Q: What does r2SCAN give for Pt$_{2}$PSb$_{2}$Cl (space group #4)?
A: The density is 9.319 g/cm³, the mean distance to the nearest neighbour is 2.511 Å, the lattice constant a is 6.332 Å, the lattice constant b is 6.200 Å, the lattice constant c is 6.418 Å and the β of the conventional cell is 98.05 °.

Q: What does PBEsol give for CoPt$_{6}$Mn$_{5}$ intermetallic (space group #65)?
A: The density is 14.92 g/cm³, the mean distance to the nearest neighbour is 2.638 Å, the lattice constant a is 3.930 Å, the lattice constant b is 11.77 Å, the lattice constant c is 7.237 Å and the mean distance from the Mn site to its 12 nearest neighbours is 2.711 Å.

Q: What does PBEsol give for Mn$_{5}$SeTe$_{4}$ (space group #119) (spins alternating (100) planes)?
A: The density is 5.210 g/cm³ and the mean distance to the nearest neighbour is 2.597 Å.

Task: estimate the r2SCAN result for TiMo$_{5}$ intermetallic (space group #164).
Answer: density 9.371 g/cm³, mean distance to the nearest neighbour 2.710 Å, lattice constant a 4.456 Å, lattice constant c 5.436 Å and mean distance from the Ti site to its 8 nearest neighbours 2.728 Å

Q: What does PBEsol give for CrZr$_{4}$C$_{2}$N$_{3}$ (space group #107) (remark: not the ground state)?
A: The density is 6.961 g/cm³, the mean distance to the nearest neighbour is 2.187 Å, the lattice constant a is 3.194 Å, the lattice constant c is 22.59 Å and the mean distance from the Zr site to its 6 nearest neighbours is 2.267 Å.

Q: What does HSE06 give for RbKAuAs (space group P21/m)?
A: The density is 5.168 g/cm³, the mean distance to the nearest neighbour is 2.986 Å, the lattice constant a is 6.301 Å, the lattice constant b is 6.428 Å, the lattice constant c is 6.567 Å and the β of the conventional cell is 106.7 °.

Task: estimate the r2SCAN result for Cu2Si3 (space group P-3m1).
Answer: density 4.823 g/cm³, mean distance to the nearest neighbour 2.441 Å, lattice constant a 3.709 Å, lattice constant c 6.106 Å and mean distance from the Cu site to its 7 nearest neighbours 2.457 Å

Q: What does r2SCAN give for AlAgSTe (space group #9) (P1 order with 67% unlike pairs)?
A: The density is 4.785 g/cm³ and the mean distance to the nearest neighbour is 2.432 Å.